Calculated properties

Within r²SCAN, ScBiAl<sub>2</sub>O<sub>6</sub> [R3] is found to have a harmonic mean of the directional hole effective masses of 1.641 mₑ. InAl<sub>2</sub>As<sub>2</sub>Sb [Imm2] (ε_[010] = +1.6%, uniaxial) was studied in GGA-PBEsol, where its mean atomic volume equals 27 Å³/atom.